Simulation summary

Within DFT-PBEsol, 2H-SiC (P63mc) (started as wurtzite) is found to have an energy relative to the R3m structure of 3.20 meV/atom. BiAs (P63/mmc) was studied in PET-MAD-S 1.6 (machine-learned potential), where its energy relative to the R3m structure equals 132.2 meV/atom. SiSn (P63mc) was studied in LDA+SOC (remark: doubtful: it includes the strain energy of another functional's geometry), where its energy relative to the R3m structure equals -21.95 meV/atom.